Calculated properties

orthorhombic LuNiGe3 (Cmmm, #65) was studied in r²SCAN, where its volume equals 17 Å3/atom. trigonal Ta2O2N (P3, #143) was studied in r²SCAN, where its volume equals 11 Å3/atom. Within r²SCAN+rVV10, triclinic LaAg3SnO5 (P-1, #2) is found to have a volume of 16 Å3/atom. orthorhombic Ti5SiSb2 (Cmcm, #63) was studied in r²SCAN, where its volume equals 18 Å3/atom.